Compound & Space group & Case & Functional & Result \\
\hline
Cr4 Ta5 & #139 & ε_biax = -1% in the (110) plane & PBEsol & near-Fermi-level density of states (DOS, window half-width ≈ 0.2 eV) 0.862 states/eV per atom; E(ε) − E(0) 2.958 meV/atom; average in-plane stress (σxx + σyy)/2 (tensile > 0) -3.154 GPa \\
Pr2O2S & P-3m1 & +0.5% biaxial strain in the (11-20) plane & PBEsol & near-Fermi-level density of states (DOS, window half-width ≈ 0.2 eV) 2.532 states/eV per atom; degree of spin polarisation around EF 100 %; largest single-site spin moment (m_max) 1.850 μ_B; E(ε) − E(0) 0.541 meV/atom; average in-plane stress (σxx + σyy)/2 (tensile > 0) 0.994 GPa \\